DFT results

The (100) surface of Hf2Au3 [P4/nmm] (7.0 Å film) was studied in r2SCAN+SOC, where its electron work function equals 4.02 eV.
The (001) surface of MgPd2 [Pnma] (16.2 Å film) was studied in r²SCAN, where its electron work function equals 4.06 eV.
Within vdW-DF-C09, a film with its surfaces parallel to the (101) planes of AgMgSc₄ (about 13 Å thick, with yttrium in place of the outermost scandium) is found to have an electron work function of 2.49 eV.
The (100) facet of Mn₄NbP₂ [P4₂/mnm, tetragonal] (6.7 Å thin film) was studied in PBEsol (remark: doubtful), where its electron work function equals 4.11 eV.
The (100) facet of MoSiTa [Pnma, orthorhombic] (10.2 Å thin film) was studied in r²SCAN, where its electron work function equals 3.51 eV.
Within PBEsol, the (100) facet of GeNi₄Zn₃ [I4/mmm, tetragonal] (5.7 Å thin film) is found to have an electron work function of 4.73 eV.
Within r²SCAN, the (100) facet of PtTa₈ [I4/mmm, tetragonal] (14.4 Å thin film) is found to have an electron work function of 3.96 eV.
Within PBEsol, the (112̄0) facet of NSnTi₂ [P6₃/mmc, hexagonal] (7.8 Å thin film) is found to have an electron work function of 3.71 eV.
The (10-10) surface of Hf6AuAs2 [P-62m] (19.3 Å film) was studied in r²SCAN, where its electron work function equals 3.98 eV.
Within HSEsol+SOC, the (010) facet of AgPt [Pmmn, orthorhombic] (4.7 Å thin film) (remark: doubtful) is found to have an electron work function of 5.30 eV.
The (101̄0) facet of AsRhTi [P6̄2m, hexagonal] (11.1 Å thin film) was studied in HSE06, where its electron work function equals 3.87 eV.
The (112̄0) facet of MoN₄WZn₂ [P6̄m2, hexagonal] (5.8 Å thin film) was studied in r2SCAN+SOC, where its electron work function equals 4.01 eV.